formula & space group & system & theory & energy of cleavage [J m-2] \\
\hline
Li$_{2}$OsCl$_{6}$ & R$\bar{3}$, rhombohedral & free-standing 2D crystal, 2-layer & rVV10 & 0.3 \\